crystal	space group	system	method	remark	result
SmTlS2	R-3m	neutral Tl-on-Sm antisite, 28-atom cell	r²SCAN	doubtful: the cells may be in different spin or electronic states, so their differences needn't come from the stated change	DOS near EF (about ±0.4 eV) 0.420 states/eV per atom; degree of spin polarisation around EF 79.61 %
TiVCrMn(110) surface	P4mm, #99	10.2 Å film	vdW-DF2	doubtful: the cells may be in different spin or electronic states, so their differences needn't come from the stated change	DOS near EF (about ±0.2 eV) 1.256 states/eV per atom
Cd3Zn5S2Te6	Cm	neutral Cd vacancy (next to 4 Te), 32-atom cell, from the pure elements	HSE06	doubtful: it includes the strain energy of another functional's geometry	defect formation enthalpy ΔHf 2.76 eV
NbMoS2Se2	Cm, #8	2D form, 1 layer	TM	doubtful: it includes the strain energy of another functional's geometry	ΔHf -0.90 eV per atom
Ac2SiBr2	P-3m1, #164	2D form, 3 layers	HSE06+D3(BJ)	-	calculated Eg^dir 0.902 eV
RhIn2	Fm-3m	(111) surface, 10.9 Å film	rMS-RPBEl	-	DOS near EF (about ±0.2 eV) 0.568 states/eV per atom
In2GaAl4P7	Imm2, #44	Tl_In center, 1 in 4	GW (G0W0 from r2SCAN)	-	calculated largest energy gap near the Fermi level 1.960 eV; calculated E_LUMO − E_HOMO 1.960 eV
LiTl(110) surface	Pm-3m, #221	21.7 Å film	PBEsol	doubtful	surface energy γ 0.51 J/m²
Ru2TaVO8	Imm2, #44	-	PBEsol	-	mean atomic volume 10.4 Å3/atom
η-AuSn4	Ccce	(010) surface, 5.9 Å film	SOGGA	doubtful	DOS near EF (about ±0.2 eV) 0.533 states/eV per atom
Ba2SrV2O8	R-3m, #166	-	GAM	-	mean atomic volume 16.2 Å3/atom
Co3Ga(100) surface	I4/mmm, #139	3.6 Å film	HSE06	-	net magnetic moment μ 1.37 μ_B/atom
Au3Ag3In2(11-20) surface	P3m1, #156	4.4 Å film	HSE06	-	calculated bandgap energy 0.00 eV
La4Zn3Ga(11-20) surface	R-3m, #166	5.2 Å film	r²SCAN	-	surface energy γ 0.88 J/m²
Ta11Ru(001) surface	Immm, #71	20.6 Å film	HSE06	-	calculated bandgap energy 0.00 eV
NaCl-type gallium monotelluride(110) surface	-	8.2 Å film	LDA	doubtful	vacuum work function 4.88 eV
Ta2Mo4C5	P1	-	PET-MAD-S 1.6 (machine-learned potential)	-	transverse acoustic velocity vT in polycrystalline form 3.275 km s⁻¹; θD from the mean sound velocity 479.3 K
LaYZnAl	F-43m	Zr substituting for La, 1 in 8	r²SCAN	-	DOS near EF (about ±0.4 eV) 0.655 states/eV per atom
diamond (carbon)	-	(111) slab, 8.2 Å film, hydrogen-capped	PBEsol+D3(BJ)	-	ionization potential 3.54 eV
CsPdBr3(110) surface	C2/c, #15	12.7 Å film	LDA	-	ionization potential 5.13 eV
Sc6MnAs2	-	thin (10-10)-oriented layer, about 12 Å thick (on the ordered crystal's own axes)	HSE03	-	DOS near EF (about ±0.2 eV) 0.611 states/eV per atom
SrVZnF6	P312, #149	neutral Cu_i center, 27-atom cell, from the pure elements	BLYP	doubtful: it includes the strain energy of another functional's geometry	defect formation enthalpy ΔHf 2.81 eV
Mg4Ag5Sn(110) surface	P4/mmm, #123	4.8 Å film	r²SCAN	-	mean nearest-neighbour (NN) spacing 2.793 angstrom; distance between the top and bottom atomic planes of the slab 3.097 angstrom; shortest interatomic distance 2.754 angstrom
SbTe	P-3m1, #164	Mn_Sb center (site 1 of 3), 1 in 18	PBEsol+DMFT	-	largest paramagnetic-state d-shell local moment at long times 4.749 μB; highest instantaneous on-site magnetic moment of the d electrons 4.777 μB